C (Fd$\bar{3}$m), brittle cleavage on a (111) plane containing an interstitial lithium layer, 1 Li per 4 primitive in-plane unit cells (planar density 4.56 × 10¹⁴ cm⁻²), electrically neutral cell, fracture plane between layers initially 1.54 Å apart by DFT-r2SCAN → tensile stress across the cleavage plane when rigidly opened by 0.25 Å 48.2 GPa, tensile stress across the cleavage plane when rigidly opened by 0.45 Å 57.8 GPa, tensile stress across the cleavage plane when rigidly opened by 0.53 Å 58.3 GPa, tensile stress across the cleavage plane when rigidly opened by 0.65 Å 56.5 GPa, tensile stress across the cleavage plane when rigidly opened by 0.9 Å 42.9 GPa, tensile stress across the cleavage plane when rigidly opened by 1.4 Å 15.0 GPa
Si (Fd-3m), cleavage on the (310) plane, a cut that shares one atomic plane's atoms between the two sides by DFT-r2SCAN (remark: this cut was chosen for its relaxed work, and a flat one may break fewer bonds) → tensile stress across the cleavage plane when rigidly opened by 1.05 Å 28.0 GPa, tensile stress across the cleavage plane when rigidly opened by 1.4 Å 18.1 GPa, tensile stress across the cleavage plane when rigidly opened by 1.9 Å 9.80 GPa, tensile stress across the cleavage plane when rigidly opened by 2.6 Å 2.68 GPa, tensile stress across the cleavage plane when rigidly opened by 3.6 Å 0.71 GPa
HfO2 (P21/c), cleavage through a sheet of interstitial H in the (-111) plane, baddeleyite structure, axes a < b < c, β = 100°, 4.57 H per nm² or 2 per primitive cell of the plane, neutral cell, cut between atomic planes 0.67 Å apart, with O outermost on both sides by DFT-r2SCAN → tensile stress across the cleavage plane when rigidly opened by 2.2 Å 2.98 GPa
Ir (Fm$\bar{3}$m), (111) cleavage through a layer of substitutional Nb on Ir sites, 1 Nb per 4 primitive in-plane unit cells (planar density 3.91 × 10¹⁴ cm⁻²), electrically neutral cell, fracture plane between layers initially 2.22 Å apart by DFT-r2SCAN → tensile stress across the cleavage plane when rigidly opened by 0.25 Å 36.7 GPa, tensile stress across the cleavage plane when rigidly opened by 0.45 Å 42.8 GPa, tensile stress across the cleavage plane when rigidly opened by 0.65 Å 39.8 GPa, tensile stress across the cleavage plane when rigidly opened by 0.9 Å 31.9 GPa, tensile stress across the cleavage plane when rigidly opened by 1.4 Å 16.5 GPa, tensile stress across the cleavage plane when rigidly opened by 2.2 Å 4.66 GPa
TaN (P$\bar{6}$m2), (10$\bar{1}$0) cleavage through a layer of substitutional Cu on Ta sites, WC-type structure, 2.95 Cu per nm² or 1 per 4 primitive surface cells, neutral cell, cleaved between planes 1.70 Å apart, N-terminated on one side and Ta-terminated on the other by DFT-r2SCAN (remark: r2SCAN probably overstates the clean faces' magnetism) → tensile stress across the cleavage plane when rigidly opened by 0.25 Å 36.7 GPa, tensile stress across the cleavage plane when rigidly opened by 0.45 Å 43.8 GPa, tensile stress across the cleavage plane when rigidly opened by 0.65 Å 41.8 GPa, tensile stress across the cleavage plane when rigidly opened by 0.9 Å 34.0 GPa, tensile stress across the cleavage plane when rigidly opened by 1.4 Å 10.5 GPa, tensile stress across the cleavage plane when rigidly opened by 2.2 Å 2.80 GPa